Formula, Case, Method, Remark, "Energy of the initial state relative to the neutral dangling bond alone, H2 in the gas and a hole at the valence edge of Si0.75Ge0.25 [eV]"
SiO2 on Si0.75Ge0.25(001) with the in-plane lattice parameter of the Si0.75Ge0.25 fixed to that of Si, "Si dangling bond (backed by two Si and one Ge, a centre of the Pb family) near the interface, 0.9 Å into the Si0.75Ge0.25 from interface 1, total charge +1, reaction: Si-H + H on an anion → bare Si + H2", r²SCAN, one path at one site in one model; the reactants have a lower arrangement; a lower spin state wasn't relaxed; the same calculation in HSE06 missed its lab check, 0.13